DFT results

At the DFT (r2SCAN) level, Rh₂InAs in P2₁/c shows a mean Bader basin volume (Rh) of 17.4 Å³, a mean Bader basin volume (In) of 17.9 Å³ and a mean Bader basin volume (As) of 15.2 Å³.

According to DFT (r2SCAN), SmAlGe in I4₁md has a mean Bader basin volume (Sm) of 20.3 Å³, a mean Bader basin volume (Al) of 13.2 Å³ and a mean Bader basin volume (Ge) of 31.3 Å³.